First-principles data

## TaW2 (space group Fmmm), (010) surface, 9.2 Å film
GGA-PBE results
mean density of states in a window of roughly ±0.2 eV centred on E_F: 0.726 states/eV per atom

## AlSc2N3 (space group C2/m)
GGA-PBE results
V/N: 10.6 Å³/atom

## GeSiN2O (space group Cc), (010) slab, 5.7 Å thin film
GGA-PBE results
avg. NN distance r_NN: 1.683 Å
film thickness measured between the outermost atomic centers: 4.379 Å
minimum interatomic distance: 1.627 Å

## Ta2LiNaO6 (space group R3)
GGA-PBEsol results
compression modulus: 86 GPa